monoclinic Sr2O(O2) (space group C2/m, No. 12) by r2SCAN+rVV10 => volumetric mass density 4.89 g cm⁻³, energy relative to the most stable decomposition products 32 meV per atom, crystal binding energy relative to isolated atoms 4.97 eV/atom
rhombohedral ZnSnF6 (space group R-3, No. 148) by r2SCAN+rVV10 => ΔHf -2.73 eV/atom
⅔ Br + ⅓ CN on Si(111) by LDA (remark: counted from the hydrogen-terminated face) => induced surface stress -0.0812 N/m
trigonal GaAlS3 (space group P-3m1, No. 164) by r2SCAN+D4 => ΔHf -0.95 eV/atom